Computed values

Q: What does PBEsol give for Ba2RuFeO6 [Fm-3m] (remark: not the ground state)?
A: The unit cell dimension a is 7.938 Å.

Q: What does r2SCAN give for Cd substituting for Zn (12-fold site) in Sc2Cu2Zn3 [C2/m] (1 in 12)?
A: The unit cell dimension a is 9.062 Å, the lattice parameter b is 4.132 Å, the c lattice constant is 6.445 Å, the ⟨dNN⟩ (dopant site, 12-fold coordination) is 2.876 Å and the atomic volume change ΔΩ/Ω0 is 1.627 %.

Q: What does r2SCAN give for VRuCoSi3 [R3m]?
A: The unit cell dimension a is 3.825 Å and the c lattice constant is 19.83 Å.

Task: estimate the r2SCAN result for Ba3Ti2MoO9 [P-3m1].
Answer: unit cell dimension a 5.670 Å and c lattice constant 6.950 Å

Task: estimate the r2SCAN result for Ti substituting for Al (next to 1 As and 3 Sb) in Al4PAsSb2 [P3m1] (1 in 36).
Answer: unit cell dimension a 4.141 Å, c lattice constant 13.72 Å, ⟨dNN⟩ (dopant site, 4-fold coordination) 2.624 Å and atomic volume change ΔΩ/Ω0 0.192 %

Task: estimate the r²SCAN+D3(BJ) result for a substitutional Sb impurity at the S site (site 2 of 2) in rhombohedral MoS2 (1 in every 32 substituted).
Answer: unit cell dimension a 3.186 Å, c lattice constant 18.36 Å, ⟨dNN⟩ (dopant site, 3-fold coordination) 2.720 Å and atomic volume change ΔΩ/Ω0 0.491 %

Task: estimate the HSE06 result for a substitutional Al impurity at the B site in Ba4B2N4O [Cmce] (1 in every 8 substituted).
Answer: unit cell dimension a 16.00 Å, lattice parameter b 7.317 Å, c lattice constant 7.352 Å, ⟨dNN⟩ (dopant site, 2-fold coordination) 1.707 Å and atomic volume change ΔΩ/Ω0 2.407 %

Task: estimate the r2SCAN result for a substitutional Y impurity at the La site in MgLa2Zn [P4/mmm] (1 in every 16 substituted).
Answer: unit cell dimension a 3.819 Å, c lattice constant 7.837 Å, ⟨dNN⟩ (dopant site, 13-fold coordination) 3.464 Å and atomic volume change ΔΩ/Ω0 -0.948 %

Task: estimate the r2SCAN result for WMo11 [Immm].
Answer: unit cell dimension a 4.460 Å, lattice parameter b 6.305 Å and c lattice constant 13.37 Å

Q: What does r2SCAN give for a substitutional Br impurity at the S site in a sheet of TaS2 (1 in every 24 substituted)?
A: The unit cell dimension a is 3.410 Å, the out-of-plane distance between the outermost atoms is 3.286 Å, the ⟨dNN⟩ (dopant site, 3-fold coordination) is 2.866 Å and the change in the in-plane area per atom is 1.518 %.

Task: estimate the PBEsol result for a substitutional Hf impurity at the Y site (5-fold site) in Y5Co2Si [Fmmm] (1 in every 20 substituted).
Answer: unit cell dimension a 10.35 Å, lattice parameter b 10.34 Å, c lattice constant 12.99 Å, ⟨dNN⟩ (dopant site, 5-fold coordination) 2.801 Å and atomic volume change ΔΩ/Ω0 -1.430 %

Task: estimate the r2SCAN result for a substitutional Au impurity at the Pt site in Ir2Rh9Pt [P4/mmm] (1 in every 4 substituted).
Answer: unit cell dimension a 3.819 Å, c lattice constant 11.49 Å, ⟨dNN⟩ (dopant site, 12-fold coordination) 2.746 Å and atomic volume change ΔΩ/Ω0 0.299 %

Task: estimate the PBEsol result for a substitutional Ge impurity at the Sb site (next to 2 S) in Sb4S3Te3 [P1] (1 in every 12 substituted).
Answer: unit cell dimension a 7.123 Å, lattice parameter b 7.207 Å, c lattice constant 8.200 Å, ⟨dNN⟩ (dopant site, 2-fold coordination) 2.340 Å and atomic volume change ΔΩ/Ω0 -2.232 %

Q: What does PBEsol give for a substitutional Cu impurity at the Ni site (site 5 of 5) in Fe3Co2Ni5 [P3m1] (doped with 20% copper)?
A: The unit cell dimension a is 2.464 Å, the c lattice constant is 20.28 Å, the ⟨dNN⟩ (dopant site, 12-fold coordination) is 2.497 Å and the atomic volume change ΔΩ/Ω0 is 0.835 %.

Task: estimate the r²SCAN+rVV10 result for W3MoS5Te3 [P3m1].
Answer: unit cell dimension a 3.294 Å and c lattice constant 26.34 Å

Task: estimate the PBEsol result for a substitutional Co impurity at the Ni site in MnFeNi2 [P4/mmm] (1 in every 16 substituted).
Answer: unit cell dimension a 3.499 Å, c lattice constant 3.525 Å, ⟨dNN⟩ (dopant site, 12-fold coordination) 2.470 Å and atomic volume change ΔΩ/Ω0 -0.240 %